Computed values

At the DFT-r2SCAN level, diffusion of the pair of substitutional Co and a vacancy on Si sites along the (114)[1-10] symmetric tilt grain boundary in C11b MoSi2 (remark: not checked against measurements; may be too low, as the bulk's cell is small) shows a defect formation energy at the boundary minus that of the same defect in bulk MoSi₂ of -5.23 eV.